Calculated properties

At the PET-OMat-S (machine-learned potential) level, NaLiBa2Pd2H6 (P-3m1) shows a volume per atom of 16 Å3/atom.
According to DFT (PBEsol), Sc3InN4 (C2/m) has an average electron effective mass of 0.48 m_0.